Simulation summary

At the r²SCAN level, EuAgTeF (P4/nmm, #129) (remark: doubtful) shows a directional harmonic mean hole mass ⟨1/m$_h$*⟩⁻¹ of 3.901 m_e. According to r²SCAN+D3(BJ), Ca$_4$Nb$_2$O$_9$ (P6$_3$/m, #176) has a directional harmonic mean hole mass ⟨1/m$_h$*⟩⁻¹ of 2.388 m_e. According to TPSS, FrAgHgS$_2$ (I$\bar{4}$m2, #119) has a directional harmonic mean hole mass ⟨1/m$_h$*⟩⁻¹ of 0.410 m_e. According to PBEsol+D3(BJ), Li$_5$PS (P4/mmm, #123) has a directional harmonic mean hole mass ⟨1/m$_h$*⟩⁻¹ of 0.423 m_e. At the r²SCAN level, ordered Sn$_{0.25}$Si$_{0.75}$O$_2$ (Immm, #71) shows a directional harmonic mean hole mass ⟨1/m$_h$*⟩⁻¹ of 1.351 m_e. At the HSE06 level, InAl$_7$N$_5$As$_3$ (Pm, #6) (remark: doubtful: the gap is so narrow that the bands may be inverted) shows a directional harmonic mean hole mass ⟨1/m$_h$*⟩⁻¹ of 0.358 m_e. According to PBEsol, Ca2Zn3S4Te (R3m) (remark: doubtful: the gap is so narrow that the bands may be inverted) has a directional harmonic mean hole mass ⟨1/m$_h$*⟩⁻¹ of 0.571 m_e. At the MS-B86bl level, Te$_3$SeO$_8$ (C2, #5) shows a directional harmonic mean hole mass ⟨1/m$_h$*⟩⁻¹ of 4.068 m_e. At the PBEsol level, ordered NaCaAs$_{0.25}$P$_{0.75}$ (P$\bar{4}$3m, #215) (remark: doubtful) shows a directional harmonic mean hole mass ⟨1/m$_h$*⟩⁻¹ of 2.885 m_e. At the MS0 level, ScInCO (R$\bar{3}$m, #166) (remark: doubtful: the gap is so narrow that the bands may be inverted) shows a directional harmonic mean hole mass ⟨1/m$_h$*⟩⁻¹ of 0.271 m_e. At the MGGAC level, SrAg$_2$GeS$_4$ (I222, #23) shows a directional harmonic mean hole mass ⟨1/m$_h$*⟩⁻¹ of 0.444 m_e. At the r²SCAN+rVV10 level, Sr2SnPbO6 (Cm) (remark: doubtful) shows a directional harmonic mean hole mass ⟨1/m$_h$*⟩⁻¹ of 1.748 m_e. According to PBEsol, Si2SeS2 (Cc) has a directional harmonic mean hole mass ⟨1/m$_h$*⟩⁻¹ of 1.041 m_e. According to MVS, Ag$_2$GaBS$_4$ (I$\bar{4}$, #82) has a directional harmonic mean hole mass ⟨1/m$_h$*⟩⁻¹ of 0.887 m_e. At the HLE17 level, Sr4PBiO (I4mm) (remark: doubtful) shows a directional harmonic mean hole mass ⟨1/m$_h$*⟩⁻¹ of 0.406 m_e. According to PBEsol, SrAg$_2$Te$_2$ (P$\bar{3}$m1, #164) has a directional harmonic mean hole mass ⟨1/m$_h$*⟩⁻¹ of 0.180 m_e.